Compound & Case & Theory & Remark & Activation barrier from the separately adsorbed reactants [eV] \\
\hline
surface step MoF$_{5}$* + Al* → MoF$_{4}$* + AlF* on the (110) face of molybdenum & - & RPBE//rev-vdW-DF2 & only an estimate, as no saddle converged & 0.53 \\
the reaction Ru(cymene)* + O* → Ru(cyclo[C(CH(CH2)(CH3))CHCHC(CH3)CHCH])* + OH* on Ru(10-15) & cymene: p-cymene & optB88-vdW//rev-vdW-DF2 & the same calculation in rev-vdW-DF2 missed its lab check & 1.58 \\